r2SCAN+rVV10 gives the Zr-terminated ZrB2(0001) (aluminium diboride structure)/K(110) interface a reversible work per unit area to separate the interface into two free surfaces of 1.09 J/m², an interfacial work of adhesion (bounded above by 2γ of the metal) of 0.26 J/m², an equilibrium contact angle of 0 ° and an equilibrium interface separation d_eq of 3.52 angstrom.
r2SCAN+rVV10 predicts that Fd-3m Si(100) on Pnma BaI2(100) has a work per unit area to separate the interface into two free surfaces of 0.77 J/m², a shortest distance across the interface of 2.67 angstrom and a dipole-induced potential shift at the interface of 0.62 eV.
r2SCAN with hybrid band edges gives the GaN/a-Al0.6Hf0.4O1.7 interface (remark: a learned potential made the glass; this method failed a lab check: barrier for electrons) a conduction-edge offset (Al0.6Hf0.4O1.7 relative to GaN) of 2.363 eV.
r2SCAN with HSE06 band edges predicts that the Pt3In/GaN(0001) interface (remark: this method failed its lab check) has an E_c − E_F at the interface of 1.42 eV and an E_F − E_v at the interface of 1.73 eV.
r2SCAN+rVV10 predicts that the C(0001) (graphite structure)/Pt3Sn(111) interface (remark: this method failed its lab check) has a reversible work per unit area to separate the interface into two free surfaces of 0.50 J/m², an interfacial work of adhesion (bounded above by 2γ of the metal) of 0.50 J/m² and an equilibrium contact angle of 135 °.
r2SCAN+rVV10 gives α-Ti3AlC2(0001)/cubic GaN(111)A (remark: this method failed a lab check: work of separation) a work per unit area to separate the interface into two free surfaces of 4.75 J/m².
r2SCAN with HSE06 band edges predicts that a crystalline TaN gate electrode on a-Al2O3, interfacial oxygen 7 nm⁻² (remark: a learned potential made the glass; doubtful) has an E_F − E_v at the interface of 2.537 eV.
r2SCAN+rVV10 with HSE06 band edges predicts that Pmn21 Cu2MgSiS4(110) on Pnnm RuSb2(010) has a valence-band offset (Cu2MgSiS4 minus RuSb2) of -0.73 eV and a conduction-band offset (Cu2MgSiS4 minus RuSb2) of 1.85 eV.
r2SCAN with HSE06 band edges gives the LuSi/Si(111) interface, with segregated Ti (remark: this method failed its lab check) an E_c − E_F at the interface of 0.42 eV and an E_F − E_v at the interface of 0.70 eV.
r²SCAN gives a largely disordered Zn gate electrode on a-ZrO2, interfacial oxygen 7 nm⁻² (remark: a learned potential made the glass; this method failed its lab check) a gate electrode EWF of 4.438 eV.
r2SCAN+rVV10 with HSE06 band edges predicts that the cubic Ir(111)/t-HfO2(101) interface (remark: this method failed a lab check: a barrier's change between two metals on one substrate) has an E_c − E_F at the interface of 3.08 eV and an E_F − E_v at the interface of 3.23 eV.
r2SCAN+rVV10 gives tetragonal TiAlN2(001) [rock salt (100)]/rhombohedral Bi2Se3(0001) (remark: this method failed a lab check: work of separation) a work per unit area to separate the interface into two free surfaces of 1.01 J/m².
r2SCAN+rVV10 with HSE06 band edges gives the H-phase Ti2AlN(0001)/trigonal GaAsO4(01-12) interface (remark: this method failed a lab check: a barrier's change between two metals on one substrate) an E_c − E_F at the interface of 0.77 eV and an E_F − E_v at the interface of 4.54 eV.
r2SCAN+rVV10 gives chalcopyrite CuAlTe2(110)/cubic CsCl(110) a work per unit area to separate the interface into two free surfaces of 0.31 J/m², a shortest distance across the interface of 2.26 angstrom and a dipole-induced potential shift at the interface of 3.16 eV.
dielectric-dependent PBE0 gives amorphous Al0.8Sm0.2O1.09N0.27 on GaN (remark: a learned potential made the glass; 4f levels left out) a calculated gate dielectric bandgap of 5.381 eV.
r2SCAN+rVV10 with HSE06 band edges gives I4/mcm Hf2Ge(101) on Ima2 Ca2Ga2O5(110) (remark: this method failed a lab check: a barrier's change between two metals on one substrate) an E_c − E_F at the interface of 0.29 eV and an E_F − E_v at the interface of 3.72 eV.
r2SCAN+rVV10 with HSE06 band edges gives I4/mmm Mn2Au(001) on Pnnm OsSb2(101) (remark: this method failed a lab check: a barrier's change between two metals on one substrate) an E_c − E_F at the interface of 0.78 eV and an E_F − E_v at the interface of 0.10 eV.
r2SCAN+rVV10 gives fcc Ni(111)/orthorhombic InGaN2(010) [wurtzite (10-10)] a shortest distance across the interface of 1.96 angstrom and a dipole-induced potential shift at the interface of 0.63 eV.
r2SCAN with HSE06 band edges predicts that the TaNi2/4H-SiC(0001) interface (remark: this method failed its lab check) has an E_c − E_F at the interface of 1.57 eV and an E_F − E_v at the interface of 1.57 eV.
r2SCAN with hybrid band edges predicts that the GaN/a-Nb0.7Hf0.3O2.35 interface (remark: a learned potential made the glass; this method failed a lab check: barrier for electrons) has a conduction-edge offset (Nb0.7Hf0.3O2.35 relative to GaN) of 0.876 eV.
r²SCAN gives the LaZn4/Ge(111) interface an interfacial energy of 0.32 J/m².
r2SCAN+rVV10 gives cubic LaPb3(100)/eulytine-type Bi4Ge3O12(100) (remark: this method failed a lab check: work of separation) a work per unit area to separate the interface into two free surfaces of 1.95 J/m².
r²SCAN gives the NiAl/Ge(110) interface an interfacial energy of 1.22 J/m².
r2SCAN+rVV10 predicts that P42/mnm TaO2(110) on P21/m Zn3Mo2O9(10-2) has a shortest distance across the interface of 1.89 angstrom and a dipole-induced potential shift at the interface of 0.03 eV.